{"compound": "non-crystalline SiO₂ with 4.1 surface OH groups per square nanometer", "system": "reaction O-[C4H12NSi]* + WF6 → O-WF5* + [C4H12NSi]F at a full inhibitor layer of bis(dimethylamino)dimethylsilane (bound by SiMe2(NMe2)2 + H* → SiC4H12N* + C2H7N; 2.1 per nm²), 1.45 nm² periodic slab model", "method": "optB88-vdW//r2SCAN+rVV10", "remark": "not checked against measurements; one patch of a glass that a learned potential made; the slab has a lower form", "energy of the transition state with respect to the separated reactants [eV]": 1.11, "activation barrier from the adsorbed state [eV]": 1.68, "reaction energy from the separated reactants to the adsorbed products [eV]": -0.28, "reaction energy between isolated reactants and isolated products [eV]": -0.25}
{"compound": "bare ruthenium(0001)", "system": "reaction Ru(EtCp)(dmpd) → C14H19Ru* + H* (by C-H scission; Ru(EtCp)(dmpd) = (2,4-dimethylpentadienyl)(ethylcyclopentadienyl)ruthenium) at a full inhibitor layer of pyridine (bound by pyridine → pyridine*; 2.5 per nm²), less one molecule per cell,, 1.57 nm² periodic slab model", "method": "optB88-vdW//r2SCAN+rVV10", "remark": "not checked against measurements; an unconfirmed saddle", "energy of the transition state with respect to the separated reactants [eV]": -0.75, "activation barrier from the adsorbed state [eV]": 0.38, "shift of the transition-state energy by the inhibitor, inhibited less uninhibited surface, each at its best site [eV]": 0.29}